[optB88-vdW//r²SCAN+rVV10] a-SiO₂ (4.1 OH/nm²), reaction O-[C4H12NSi]* + MoF6 → O-MoF5* + [C4H12NSi]F at a full inhibitor layer of bis(dimethylamino)dimethylsilane (bound by SiMe2(NMe2)2 + H* → SiC4H12N* + C2H7N; 2.1 per nm²), less one molecule per cell,, 1.45 nm² supercell (remark: not checked against measurements; its electronic state is in doubt; one patch of a glass that a learned potential made; the reference layer relaxed to a lower form; the slab has a lower form): apparent barrier (transition state vs. separated reactants) = 1.46 eV, E_a from the adsorbed state = 2.08 eV